Calculated properties

Na2BaOsH6 (F-43m) by r2SCAN -> density 5.14 g/cm³, energy above competing phases 22 meV/atom, cohesive energy 3.08 eV/atom
CaLaGaO4 (Cmc21) by r2SCAN -> density 5.80 g/cm³, energy above competing phases 59 meV/atom, cohesive energy 5.88 eV/atom
wurtzite BeS by r2SCAN -> density 2.36 g/cm³, energy above competing phases 8 meV/atom, cohesive energy 4.59 eV/atom [measured: BeS (F-43m): cohesive energy = 824 kJ/mol (heats of formation); BeS (ZnS type, F-43m): density = 2.36 g/cm³]
Ra5Ba3Te8I8 (Cm) by r²SCAN+rVV10 -> density 6.04 g/cm³, cohesive energy 3.69 eV/atom